Computed values

Compound, System, Theory, Nuclear quadrupole coupling constant (NQCC) of gallium-69 [MHz], net spin within the atom's Voronoi cell [electrons]
alpha-gallium nitride, "Ca replacing Ga neighboring P replacing N, charge 0, spin 1/2, about C3v symmetry, nucleus: Ga with 3 N at 1.91 to 1.95 Å and 1 P at 2.23 Å, 2.23 Å from the atom with the most spin, mean of 3 alike", DD-PBE0 on HSE06 geometries, 18.1, 0.005